bare a-HfO$_2$, MoCl5 adsorbed on a full inhibitor layer of aniline (bound by aniline → C6H6N* + H*; 1.7 per nm²), slab cell with a surface area of 1.19 nm² by r2SCAN+rVV10 (remark: one patch of a glass that a learned potential made) => shortest distance from the molecule's Cl to the surface's Hf 2.61 Å, shortest distance from the molecule's Mo to the surface's O 1.80 Å, height of the precursor's Mo above the undisturbed layer's top heavy atom -0.9 Å, net Bader charge of the adsorbed molecule -0.47 e